Simulation summary

formula  case  theory  remark  reaction enthalpy at 298 K [eV]
reaction MoO2Cl2(g) + 3/2 Si2H6(g) → Mo(s) + SiCl2(g) + 2 SiO(g) + 9/2 H2(g)  -  ωB97M(2) with measured sublimation enthalpies  the same calculation in ωB97M-V missed its lab check  1.92
reaction Ru(C6H6)(chd)(g) → Ru(s) + chd(g) + C6H6(g)  chd: 1,3-cyclohexadiene  CCSD(T) with measured sublimation enthalpies  -  -0.60